Calculated properties

Calculations on an ordered monolayer of the phosphonic acid C4H11O3P (R-PO(OH)2 → RPO3H* + H*, R = butyl, H* on a surface anion) on bare monoclinic WO3(001) with optB88-vdW on rev-vdW-DF2 geometries (remark: this kind of calculation missed its lab check; at one density or more, protons moved, so the layer isn't quite the equation's product) yield a packing density with the lowest energy per molecule (out of 1.84 and 3.69) of 1.84 molecules/nm². With BEEF-vdW on rev-vdW-DF2 geometries, we obtain for an ordered monolayer of the sulfonic acid C8H18O3S (R-SO3H → RSO3* + H*, R = octyl, H* on a surface anion) on clean (001) surface of monoclinic HfO₂ (remark: this kind of calculation missed its lab check; at one density or more, includes a rearrangement of the surface) a packing density with the lowest energy per molecule (out of 2.53 and 3.79) of 2.53 molecules/nm². Calculations on an ordered monolayer of the phosphonic acid C6H7O3P (R-PO(OH)2 → RPO3H* + ½ H2, R = phenyl) on bare Cu(111) with r2SCAN+rVV10 on rev-vdW-DF2 geometries (remark: this kind of calculation missed its lab check) yield a packing density with the lowest energy per molecule (out of 3.64, 4.55 and 5.21) of 4.55 molecules/nm². With BEEF-vdW on rev-vdW-DF2 geometries, we obtain for an ordered monolayer of the thiol C8H18S (R-SH → RS* + H*, R = octyl, H* on a surface anion) on bare (101̄0) surface of GaN (remark: this kind of calculation missed its lab check) a packing density with the lowest energy per molecule (out of 2.43, 3.04 and 4.06) of 2.43 molecules/nm². Calculations on an ordered monolayer of the alkyne C8H6 (R-C≡CH → RCC* + ½ H2, R = phenyl) on bare (0001)-oriented ruthenium surface with rev-vdW-DF2 (remark: this kind of calculation missed its lab check) yield a packing density with the lowest energy per molecule (out of 3.17, 3.97 and 4.54) of 3.97 molecules/nm². With rev-vdW-DF2, we obtain for an ordered monolayer of the silanetriol C12H28O3Si (O-H* + R-Si(OH)3 → O-Si(OH)2R* + H2O, R = dodecyl) on 4H-SiC(0001), with one OH on each top Si atom (remark: this kind of calculation missed its lab check; on the hexagonally stacked one of this polytype's two terraces; the silanes aren't cross-linked) a packing density with the lowest energy per molecule (out of 3.49, 4.07 and 4.88) of 4.07 molecules/nm². With optB88-vdW on rev-vdW-DF2 geometries, we obtain for an ordered monolayer of the silanetriol C2H8O3Si (O-H* + R-Si(OH)3 → O-Si(OH)2R* + H2O, R = ethyl) on hydroxylated α-Al₂O₃(0001) (15.3 bridging OH/nm²) (remark: this kind of calculation missed its lab check; the silanes aren't cross-linked) a packing density with the lowest energy per molecule (out of 3.41 and 5.11) of 3.41 molecules/nm². Calculations on an ordered monolayer of the carboxylic acid C12H24O3 (R-COOH → RCOO* + ½ H2, R = 11-hydroxyundecyl) on bare (110)-oriented tungsten surface with optB88-vdW on rev-vdW-DF2 geometries (remark: this kind of calculation missed its lab check; at one density or more, a carboxylate has bent over, and binds through its carbon too) yield a packing density with the lowest energy per molecule (out of 3.54, 4.04 and 4.72) of 4.72 molecules/nm². Calculations on an ordered monolayer of the alcohol C18H38O (R-OH → RO* + H*, R = octadecyl, H* on a surface anion) on bare (111) surface of Cu₂O with r2SCAN+rVV10 on rev-vdW-DF2 geometries (remark: this kind of calculation missed its lab check; a non-stoichiometric surface may be more stable; at one density or more, not every molecule is bonded to the surface; at one density or more, protons moved, so the layer isn't quite the equation's product; at one density or more, includes a rearrangement of the surface) yield a packing density with the lowest energy per molecule (out of 3.23 and 4.84) of 3.23 molecules/nm². Calculations on an ordered monolayer of the amine C4H11N (R-NH2 → RNH2*, R = butyl) on bare (0001)-oriented cobalt surface with rev-vdW-DF2 (remark: this kind of calculation missed its lab check) yield a packing density with the lowest energy per molecule (out of 3.81, 4.76 and 5.44) of 3.81 molecules/nm². Calculations on an ordered monolayer of the carboxylic acid C5H10O2 (R-COOH → RCOO* + ½ H2, R = butyl) on bare (110)-oriented tantalum surface with optB88-vdW on rev-vdW-DF2 geometries (remark: this kind of calculation missed its lab check; at one density or more, a carboxylate has bent over, and binds through its carbon too) yield a packing density with the lowest energy per molecule (out of 3.72, 4.35 and 5.21) of 4.35 molecules/nm². Calculations on an ordered monolayer of the silanetriol C4H12O3Si (O-H* + R-Si(OH)3 → O-Si(OH)2R* + H2O, R = butyl) on (0001) surface of β-Si₃N₄ with OH and NH coverages of 6.0 and 6.0 nm⁻² with rev-vdW-DF2 (remark: this kind of calculation missed its lab check; the silanes aren't cross-linked) yield a packing density with the lowest energy per molecule (out of 2 and 4) of 2.00 molecules/nm². Calculations on an ordered monolayer of the phosphonic acid C10H6F17O3P (R-PO(OH)2 → RPO3H* + H*, R = 1H,1H,2H,2H-perfluorodecyl, H* on a surface anion) on clean (1̄11) surface of monoclinic ZrO₂ with BEEF-vdW on rev-vdW-DF2 geometries (remark: this kind of calculation missed its lab check; at one density or more, protons moved, so the layer isn't quite the equation's product) yield a packing density with the lowest energy per molecule (out of 2.25 and 3.38) of 2.25 molecules/nm². Calculations on an ordered monolayer of the silanetriol C8H20O3Si (O-H* + R-Si(OH)3 → O-Si(OH)2R* + H2O, R = octyl) on α-quartz SiO₂(0001) with a surface concentration of geminal silanols of 9.7 × 10¹⁴ cm⁻² with optB88-vdW on rev-vdW-DF2 geometries (remark: this kind of calculation missed its lab check; the silanes aren't cross-linked) yield a packing density with the lowest energy per molecule (out of 3.25 and 4.87) of 4.87 molecules/nm². Calculations on an ordered monolayer of the alkyne C8H6 (R-C≡CH → RCC* + ½ H2, R = phenyl) on bare (110)-oriented molybdenum surface with r2SCAN+rVV10 on rev-vdW-DF2 geometries (remark: this kind of calculation missed its lab check) yield a packing density with the lowest energy per molecule (out of 3.58, 4.09 and 4.77) of 3.58 molecules/nm². Calculations on an ordered monolayer of the carboxylic acid C9H18O2 (R-COOH → RCOO* + ½ H2, R = octyl) on bare (100) surface of TiN with rev-vdW-DF2 (remark: this kind of calculation missed its lab check) yield a packing density with the lowest energy per molecule (out of 3.2, 3.74 and 4.48) of 4.48 molecules/nm².